[r2SCAN] amorphous In-Ga-Zn oxide (In:Ga:Zn = 5:1:6), O atom (bonded to 2 In and 1 Zn; 3.79 Å from the defect) at interstitial H (charge -1; as a hydroxyl; nearest metals Zn at 2.4 Å, Zn at 2.5 Å, In at 2.5 Å, Zn at 2.5 Å and In at 2.9 Å) (remark: such values missed their lab check; a learned potential made the glass; metals trap two of the electrons, and in HSE06 such forms are almost never as stable as charge +1; includes a lasting rearrangement of the glass): ¹⁷O quadrupole coupling constant (C_Q) = 4.37 MHz, quadrupolar asymmetry parameter η_Q = 0.67
[LAK on r2SCAN geometries] a-InGaZnO₄ (cooling rate 270 K/ps), O atom (bonded to 2 In, 1 Ga and 1 Zn; 3.55 Å from the defect) at an O vacancy (charge 0; the missing O was bonded to 2 In and 1 Zn; nearest metals Zn at 1.7 Å, In at 1.9 Å, In at 2.4 Å, Zn at 2.9 Å and Zn at 3.1 Å) (remark: such values missed their lab check; a learned potential made the glass): ¹⁷O quadrupole coupling constant (C_Q) = 2.88 MHz
[LAK on r2SCAN geometries] In-Ga-Zn oxide (amorphous, 1:2:1 metal atomic ratio), O atom (bonded to 2 Ga and 1 Zn; 3.27 Å from the defect) at interstitial H (charge -1; as H on metal; nearest metals Zn at 1.6 Å, In at 2.2 Å, Ga at 2.2 Å, Ga at 3.3 Å and Zn at 3.6 Å) (remark: such values missed their lab check; a learned potential made the glass; usually not the lowest form at this charge; includes a lasting rearrangement of the glass): ¹⁷O quadrupole coupling constant (C_Q) = 3.80 MHz
[LAK on r2SCAN geometries] In-Ga-Zn oxide (amorphous, 3:1:2 metal atomic ratio), O atom (bonded to 2 In and 1 Zn at 1.90 to 2.05 Å), defect-free, quenched sample 5 (remark: such values missed their lab check; a learned potential made the glass): ¹⁷O quadrupole coupling constant (C_Q) = 5.28 MHz
[r2SCAN] amorphous In-Ga-Zn oxide (In:Ga:Zn = 2:2:1), O atom (bonded to 1 In and 2 Ga at 1.85 to 2.15 Å), defect-free, quenched sample 1 (remark: such values missed their lab check; a learned potential made the glass): ¹⁷O quadrupole coupling constant (C_Q) = 4.32 MHz, quadrupolar asymmetry parameter η_Q = 0.72
[HSE06 on r2SCAN geometries] In-Ga-Zn oxide (amorphous, 4:1:1 metal atomic ratio), O atom (bonded to 1 In, 1 Ga and 2 Zn; 3.58 Å from the defect) at an O vacancy (charge 0; the missing O was bonded to 3 In and 1 Zn; nearest metals In at 1.9 Å, In at 2.0 Å, In at 2.4 Å, Zn at 2.7 Å and Ga at 3.6 Å) (remark: such values missed their lab check; a learned potential made the glass; it may ionize in a larger cell): ¹⁷O quadrupole coupling constant (C_Q) = -3.22 MHz
[LAK on r2SCAN geometries] In-Ga-Zn oxide (amorphous, 4:2:3 metal atomic ratio), O atom (bonded to 2 In and 2 Zn; 3.49 Å from the defect) at interstitial H (charge +1; as a hydroxyl; nearest metals Ga at 2.5 Å, In at 2.5 Å, In at 2.6 Å, Ga at 2.7 Å and In at 2.8 Å) (remark: such values missed their lab check; a learned potential made the glass): ¹⁷O quadrupole coupling constant (C_Q) = 3.08 MHz
[LAK on r2SCAN geometries] In-Ga-Zn oxide (amorphous, 2:1:1 metal atomic ratio), O atom (bonded to 1 In and 2 Ga; 3.00 Å from the defect) at interstitial H (charge -1; as a hydroxyl; nearest metals Ga at 2.5 Å, Ga at 2.6 Å, In at 2.8 Å, Ga at 3.1 Å and Ga at 3.1 Å) (remark: such values missed their lab check; a learned potential made the glass; it may ionize in a larger cell; metals trap two of the electrons, and in HSE06 such forms are almost never as stable as charge +1; includes a lasting rearrangement of the glass): ¹⁷O quadrupole coupling constant (C_Q) = 4.14 MHz